compound & case & theory & remark & result \\
\hline
SiMe3(NHSiMe3) adsorbed on α-cristobalite SiO2(101) with 2.4 OSiMe3 and 2.4 OH per nm² & molecularly adsorbed at 0.61 per nm² & RPBE-D3//r2SCAN+rVV10 & not checked against measurements; one of several forms of this termination & adsorption energy (negative if bound) -0.58 eV \\
Si(OEt)4 adsorbed on fluorinated monoclinic ZrO2(-111), with 18.0 F per nm² & molecularly adsorbed at 0.75 per nm² & RPBE-D3//r2SCAN+rVV10 & not checked against measurements; the surface is metastable, as it has a lower form; a bond of the surface opens & adsorption energy (negative if bound) -2.24 eV \\
RuCp2 adsorbed on Ru(0001) & - & RPBE//rev-vdW-DF2 & the same calculation in rev-vdW-DF2 missed its lab check & adsorption energy (negative if bound) 0.51 eV; formation energy (against Ru(s), CH4(g) and H2(g)) 13.50 eV \\
Si3H8–TiSi2(131) adsorption system (Strukturbericht C54 substrate, Si/Ti termination, Miller indices in the a < b < c setting) & - & RPBE//rev-vdW-DF2 & the same calculation in rev-vdW-DF2 missed its lab check & adsorption energy (negative if bound) -0.68 eV; formation energy (against SiH4(g) and H2(g)) -0.48 eV \\
SiMe4 adsorbed on bare Si(100), with buckled dimers (p(2×2)) & coverage 0.85 per nm², intact & r2SCAN+rVV10 & this method missed its lab check & adsorption energy (negative if bound) -0.48 eV \\
NO adsorbed on β-Si3N4(0001) with 6.0 F and 6.0 NH per nm² & coverage 0.67 per nm², intact & RPBE-D3//r2SCAN+rVV10 & not checked against measurements & adsorption energy (negative if bound) -0.17 eV \\
AlMe2Cl adsorbed on AlN(10-10), with one NH2 on each top Al and one H on each top N & molecularly adsorbed at 1.08 per nm² & HSE06-D3//r2SCAN+rVV10 & not checked against measurements; counts from the monomer, though the vapour can be largely dimers & adsorption energy (negative if bound) -1.94 eV \\
SiMe3(OMe) adsorbed on bare Ge(100), with buckled dimers (p(2×2)) & molecularly adsorbed at 0.78 per nm² & ωB97M-V//r2SCAN+rVV10 & the same calculation in r2SCAN+rVV10 missed its lab check & adsorption energy (negative if bound) -1.20 eV \\
W(NtBu)2(NMe2)2 adsorbed on a free monolayer of MoS2 & molecularly adsorbed at 0.72 per nm² & RPBE-D3//r2SCAN+rVV10 & not checked against measurements & adsorption energy (negative if bound) -0.96 eV \\
BuSH adsorbed on 4H-SiC(0001), with one OH on each top Si atom & coverage 1.02 per nm², intact & RPBE-D3//r2SCAN+rVV10 & not checked against measurements; an idealized termination & adsorption energy (negative if bound) -0.51 eV \\
Sn(NEtMe)4 adsorbed on hydroxylated α-Al2O3(0001), with 15.3 bridging OH per nm² & coverage 0.73 per nm², intact & r2SCAN+rVV10 & not checked against measurements & adsorption energy (negative if bound) -1.11 eV \\
SiH4-adsorbed slab of hydroxylated tetragonal SrTiO3(001), SrO-ended, with 3.3/nm² OH bridging pairs of Sr and 3.3/nm² lattice OH & molecularly adsorbed at 0.83 per nm² & rev-vdW-DF2//r2SCAN+rVV10 & not checked against measurements; the real surface's reconstruction is left out; the surface is metastable, as it has a lower form & adsorption energy (negative if bound) -0.90 eV \\
MoOF4 adsorbed on Mo(110) with an B precoverage of 23.2 nm⁻² & 1.12 nm² surface supercell & r2SCAN+rVV10//rev-vdW-DF2 & the same calculation in rev-vdW-DF2 missed its lab check on clean surfaces & adsorption energy (negative if bound) -0.53 eV \\
SiCl3N(CH3)2 adsorbed on Si-terminated Mo3Si(110) & - & rev-vdW-DF2 & this method missed its lab check; an adsorbed state has a lower form, perhaps behind a barrier & adsorption energy (negative if bound) -0.80 eV; formation energy (against CH4(g), NH3(g), SiH4(g), HCl(g) and H2(g)) -1.89 eV \\
PhSH adsorbed on bare Cu2O(111) & molecularly adsorbed at 0.81 per nm² & ωB97M-V//r2SCAN+rVV10 & not checked against measurements & adsorption energy (negative if bound) -1.90 eV \\
atomic O adsorbate on a bare monoclinic HfO2(-111) slab & coverage of 0.76 nm⁻² & RPA+rSE@PBEsol//r2SCAN+rVV10 & not checked against measurements & adsorption energy (negative if bound) -2.60 eV \\
Ti(OMe)4 adsorbed on bare Ir(111) & coverage 0.98 per nm², intact & rev-vdW-DF2 & the same calculation in r2SCAN+rVV10 missed its lab check; counts from the monomer, though the vapour can be largely dimers & adsorption energy (negative if bound) -1.98 eV \\
HF on the fluorinated (111) surface of bixbyite Y2O3 carrying 9.3 F atoms per nm² & molecularly adsorbed at 0.52 per nm² & ωB97M-V//r2SCAN+rVV10 & not checked against measurements; one of several forms of this termination; at best metastable, as a reacted form is lower in r2SCAN+rVV10 & adsorption energy (negative if bound) -0.82 eV \\
CH4 on wurtzite ZnO(0001) hydroxylated with 5.6 bridging OH per square nanometre & molecularly adsorbed at 0.92 per nm² & rev-vdW-DF2//r2SCAN+rVV10 & not checked against measurements; the slab has an unscreened polarization field & adsorption energy (negative if bound) -0.14 eV \\
TaI3 adsorbed on Si-terminated TaSi2(10-12) & - & r2SCAN+rVV10//rev-vdW-DF2 & the same calculation in rev-vdW-DF2 missed its lab check; the surface itself rearranges & adsorption energy (negative if bound) -5.22 eV; formation energy (against Ta(s), HI(g) and H2(g)) -5.14 eV \\
MeCHO adsorbed on TiN(111), with a full layer of O in the places of the next N & molecularly adsorbed at 1.08 per nm² & rev-vdW-DF2 & not checked against measurements; an idealized termination; a bond of the surface opens & adsorption energy (negative if bound) -0.56 eV \\
GeH4 precursor or gas species adsorbed on hydroxylated anatase TiO2(001), terminal OH site density 4.7/nm² & molecularly adsorbed at 0.78 per nm² & rev-vdW-DF2//r2SCAN+rVV10 & not checked against measurements; the real surface's reconstruction is left out & adsorption energy (negative if bound) -0.21 eV \\
SiH4 adsorbed on Rh(111) with an Cl precoverage of 7.0 nm⁻² & 1.01 nm² surface supercell & rev-vdW-DF2 & this method missed its lab check on clean surfaces; an adsorbed state may be short-lived; it may split as it lands & adsorption energy (negative if bound) -1.11 eV \\
NbCl5 adsorbed on Si0.5Ge0.5(100)-(2×1), with one H on each dimer atom & coverage 0.82 per nm², intact & ωB97M-V//r2SCAN+rVV10 & not checked against measurements; one random arrangement of the alloy & adsorption energy (negative if bound) -0.86 eV \\
HCl adsorbed on Si-terminated tetragonal MoSi2(112) precovered with 3.2 CH per nm² & 1.24 nm² surface supercell & r2SCAN+rVV10//rev-vdW-DF2 & the same calculation in rev-vdW-DF2 missed its lab check on clean surfaces & adsorption energy (negative if bound) -0.30 eV; change in adsorption energy from the clean surface (positive if weaker) -0.01 eV \\
SiMe3(OEt) adsorbed on bare α-MoO3(010) & molecularly adsorbed at 0.77 per nm² & HSE06-D3//r2SCAN+rVV10 & not checked against measurements; the gap nearly closes, so it's sensitive to the cell and method; at best metastable, as a reacted form is lower in r2SCAN+rVV10 & adsorption energy (negative if bound) -0.46 eV \\
cyclo-[C(CH2CH3)(SiCl3)CHCHCHCH] on Si-terminated NiSi2(111) & - & optB88-vdW//rev-vdW-DF2 & the same calculation in rev-vdW-DF2 missed its lab check & adsorption energy (negative if bound) -1.06 eV; formation energy (against CH4(g), SiH4(g), HCl(g) and H2(g)) 3.45 eV \\
atomic H adsorbed on bare zinc-blende ZnS(110) & coverage of 0.82 nm⁻² & HSE06-D3//r2SCAN+rVV10 & the same calculation in r2SCAN+rVV10 missed its lab check; a bond of the surface opens & adsorption energy (negative if bound) -0.57 eV; adsorption energy (against half a free H2 molecule) 1.70 eV \\
atomic F adsorbed on fluorinated bixbyite In2O3(111), with 10.1 F per nm² & coverage of 0.56 nm⁻² & HSE06-D3//r2SCAN+rVV10 & not checked against measurements; the gap nearly closes, so it's sensitive to the cell and method; one of several forms of this termination; a bond of the surface opens & adsorption energy (negative if bound) -1.33 eV; adsorption energy (against half a free F2 molecule) -0.55 eV \\
NiCp(NO) adsorbed on Ni(111) & - & optB88-vdW//rev-vdW-DF2 & the same calculation in rev-vdW-DF2 missed its lab check & adsorption energy (negative if bound) -2.23 eV; formation energy (against Ni(s), CH4(g), NH3(g), H2O(g) and H2(g)) 6.89 eV \\